Calculated properties

Cd4ZnS4Se (space group Imm2), (010) surface, 4.1 Å film | PBEsol | valence band maximum below the vacuum level 5.78 eV
enargite-type Cu3SbS4, Zn_Cu (site 1 of 2), 1 in 12 | PET-OMat-S (machine-learned potential) | substitution energy -0.65 eV